Computed values

gas-phase dissociative ionization e⁻ + GeH(vinyl) → GeH + C2H3⁺ + 2 e⁻
functional: ωB97M-V//ωB97X-D3(BJ)
remark: not checked against measurements
0 K thermochemical threshold energy: 11.60 eV